Calculations on Ga4Mg3Ca (No. 123) with r2SCAN yield a gallium 4s occupation number per atom of 1.6, an occupied Ga 4s band center relative to the Fermi level of -5.92 eV, a gallium 4p occupation number per atom of 2.7 and an occupied Ga 4p band center relative to the Fermi level of -2.63 eV.

With r2SCAN, we obtain for PtZrLa (No. 129) a lanthanum 5d occupation number per atom of 2.3, an occupied La 5d band center relative to the Fermi level of -1.52 eV, a lanthanum 4f occupation number per atom of 0.1, an occupied La 4f band center relative to the Fermi level of -1.68 eV, a zirconium 4d occupation number per atom of 3.0 and an occupied Zr 4d band center relative to the Fermi level of -2.35 eV.

Calculations on CoTa2As (No. 38) with r2SCAN yield a tantalum 5d occupation number per atom of 4.1, an occupied Ta 5d band center relative to the Fermi level of -2.88 eV, a cobalt 3d occupation number per atom of 7.8, an occupied Co 3d band center relative to the Fermi level of -2.43 eV, an arsenic 4s occupation number per atom of 1.4 and an occupied As 4s band center relative to the Fermi level of -13.17 eV.

With r2SCAN, we obtain for Ga4Pt2PdSr (No. 166) a palladium 4d occupation number per atom of 9.3, an occupied Pd 4d band center relative to the Fermi level of -3.81 eV, a platinum 5d occupation number per atom of 9.0, an occupied Pt 5d band center relative to the Fermi level of -3.76 eV, a gallium 4s occupation number per atom of 1.2 and an occupied Ga 4s band center relative to the Fermi level of -6.68 eV.

With r2SCAN, we obtain for tau7-Al3Fe2Si3 an iron 3d occupation number per atom of 7.2, an occupied Fe 3d band center relative to the Fermi level of -2.04 eV, an aluminum 3p occupation number per atom of 2.1, an occupied Al 3p band center relative to the Fermi level of -5.04 eV, a silicon 3p occupation number per atom of 2.8 and an occupied Si 3p band center relative to the Fermi level of -4.62 eV.

With r2SCAN, we obtain for YZnSi (I41md) an yttrium 4d occupation number per atom of 2.3, an occupied Y 4d band center relative to the Fermi level of -2.16 eV, a zinc 3d occupation number per atom of 9.9, an occupied Zn 3d band center relative to the Fermi level of -7.69 eV, a silicon 3p occupation number per atom of 3.6 and an occupied Si 3p band center relative to the Fermi level of -2.71 eV.

Calculations on TaBa3RbO6 (No. 167) with r2SCAN yield a rubidium 4p occupation number per atom of 5.9, a band center ε_4p − E_VBM of occupied Rb states of -9.49 eV, a barium 5p occupation number per atom of 5.9, a band center ε_5p − E_VBM of occupied Ba states of -10.80 eV, a tantalum 5d occupation number per atom of 2.4 and a band center ε_5d − E_VBM of occupied Ta states of -2.67 eV.

Calculations on Ni5Mn (No. 123) with r2SCAN yield a manganese 3d occupation number per atom of 5.6, an occupied Mn 3d band center relative to the Fermi level of -3.31 eV, a nickel 3d occupation number per atom of 8.8 and an occupied Ni 3d band center relative to the Fermi level of -2.25 eV.